First-principles data

## low-density amorphous InGaZnO4 (5.53 g/cm³), O atom (bonded to 1 In and 2 Ga at 1.88 to 2.04 Å), defect-free quenched configuration #6
LAK on r²SCAN geometries results
remark: such values missed their lab check; a learned potential made the glass
¹⁷O quadrupole coupling C_Q (eQV_zz/h): 5.73 MHz